DFT results

[HSE06] Cd₄Hg₂SeSTe₄ (C222), -0.5% biaxial strain in the (001) plane: maximum first-shell bond length around selenium = 2.704 Å, out-of-plane strain ε_⊥ for the (001) orientation = 0.656 %
[rVV10] C₄H₁₀Se (P2₁), at 2 GPa: maximum first-shell bond length around selenium = 1.490 Å, relative change in volume ΔV/V_0 = -11.83 %
[HSE06+D3] C₁₄H₈Se₂ (P2₁/c), at 1.5 GPa: maximum first-shell bond length around selenium = 1.869 Å, relative change in volume ΔV/V_0 = -10.63 %
[r2SCAN+D3(BJ)] PdNb₂Se₆ (C2/m), -0.5% biaxial strain in the (100) plane: maximum first-shell bond length around selenium = 2.736 Å, out-of-plane strain ε_⊥ for the (100) orientation = 0.286 %
[HSE06] NaMg2AlSeS3 (Cm), +2% biaxial strain in the (010) plane: maximum first-shell bond length around selenium = 2.826 Å, out-of-plane strain ε_⊥ for the (010) orientation = -2.067 %
[r2SCAN+rVV10] GaSbSe (Cm), at 2 GPa: maximum first-shell bond length around selenium = 2.469 Å, relative change in volume ΔV/V_0 = -6.578 %
[HSE06+D3] WMo2S2Se4 (Cm), -3.6% biaxial strain in the (001) plane: maximum first-shell bond length around selenium = 2.529 Å, out-of-plane strain ε_⊥ for the (001) orientation = 2.361 %
[PBEsol] AsSbSeTe2 (C2), at 3 GPa: maximum first-shell bond length around selenium = 2.703 Å, relative change in volume ΔV/V_0 = -8.902 %
[r2SCAN+D3(BJ)] W₂Re₃S₆Se₄ (Cm), at 8 GPa: maximum first-shell bond length around selenium = 2.567 Å, relative change in volume ΔV/V_0 = -10.41 %
[r2SCAN+D3(BJ)] ZrTi₂Se₆ (C2/m), +1% biaxial strain in the (001) plane: maximum first-shell bond length around selenium = 2.674 Å, out-of-plane strain ε_⊥ for the (001) orientation = -1.012 %
[r2SCAN] PbSn2Se3 (Immm): maximum first-shell bond length around selenium = 3.082 Å
[r2SCAN] ordered Cu₃VS₂Te₀.₅Se₁.₅ (Cm), +0.5% biaxial strain in the (001) plane: maximum first-shell bond length around selenium = 2.437 Å, out-of-plane strain ε_⊥ for the (001) orientation = -0.391 %
[r2SCAN+rVV10] NiSbSe4 (C2/m), at 2 GPa: maximum first-shell bond length around selenium = 2.429 Å, relative change in volume ΔV/V_0 = -4.455 %
[r2SCAN+D3(BJ)] Hf₂Sn₃Se₁₀ (C2/m), +0.75% biaxial strain in the (001) plane: maximum first-shell bond length around selenium = 2.746 Å, out-of-plane strain ε_⊥ for the (001) orientation = -0.443 %
[r2SCAN] ordered HfTe₀.₂₅Se₀.₇₅ (C2), +0.8% biaxial strain in the (010) plane: maximum first-shell bond length around selenium = 2.787 Å, out-of-plane strain ε_⊥ for the (010) orientation = -0.712 %
[HSE06] CuBSSe (Cc), at 12 GPa: maximum first-shell bond length around selenium = 2.024 Å, relative change in volume ΔV/V_0 = -8.848 %
[r2SCAN+D3(BJ)] As₄Se₂S₃ (C2/c), -3.6% uniaxial strain along [100]: maximum first-shell bond length around selenium = 2.443 Å, average Poisson strain = 0.465 %